{"formula": "La5Mg2In", "sg": "I4/mmm", "xc": "r2SCAN", "In 5p electron count per atom (filled states)": 2.2, "normalized first moment of the occupied In 5p projected density of states about EF [eV]": -1.26}